DFT-PBE predicts that AgInBi2 (#71) has an enthalpy of formation of 0.10 eV atom⁻¹.
DFT-PBE gives NdCo4Si2 (#136) an enthalpy of formation of -0.46 eV atom⁻¹.
DFT-r2SCAN gives ScBiFe2O6 (R3) (remark: doubtful: it includes the strain energy of another functional's geometry) an enthalpy of formation of -2.11 eV atom⁻¹.
PBE+U gives VZr2F11 (#72) an enthalpy of formation of -3.76 eV atom⁻¹.